First-principles data

compound  system  method  mean in-plane Born effective charge of Ga (plane normal to c) [e]  mean Z*33 of Ga (3 ∥ c) [e]  mean in-plane Born effective charge of Sc (plane normal to c) [e]  mean Z*33 of Sc (3 ∥ c) [e]  mean in-plane Born effective charge of N (plane normal to c) [e]  mean Z*33 of N (3 ∥ c) [e]
wurtzite GaN with Sc on 20.8% of the cation sites  stress-free, one quasi-random Ga38Sc10N48 cell  r2SCAN+rVV10  2.68  2.78  3.02  3.29  -2.75  -2.89